Computed values

formula & space group & theory & volume [Å³/atom] \\
\hline
potassium hexafluorotantalate (KTaF$_6$) & No. 149 & r2SCAN0 & 19 \\